Simulation summary

Q: What does r²SCAN+rVV10 give for monoclinic TaS5 [No. 11]?
A: The interband contribution to ε2 at 0.5 eV is 2.8, the interband contribution to ε2 at 0.75 eV is 0.93, the interband contribution to ε2 at 1 eV is 0.48, the interband contribution to ε2 at 1.25 eV is 0.87, the interband contribution to ε2 at 1.5 eV is 3.9 and the interband contribution to ε2 at 2 eV is 6.6.

Q: What does r2SCAN meta-GGA give for La3Ni7Si4 [C2/m]?
A: The interband contribution to ε2 at 3 eV is 11 and the interband contribution to ε2 at 5 eV is 7.8.

Task: estimate the r2SCAN meta-GGA result for tetragonal Hf4MnCu [No. 123].
Answer: interband contribution to ε2 at 3 eV 16 and interband contribution to ε2 at 5 eV 9.4

Q: What does r2SCAN meta-GGA give for tetragonal Sr2Pd3PtGe4 [No. 115]?
A: The interband contribution to ε2 at 0.5 eV is 49, the interband contribution to ε2 at 0.75 eV is 51, the interband contribution to ε2 at 1 eV is 45, the interband contribution to ε2 at 1.25 eV is 27, the interband contribution to ε2 at 1.5 eV is 18 and the interband contribution to ε2 at 2 eV is 10.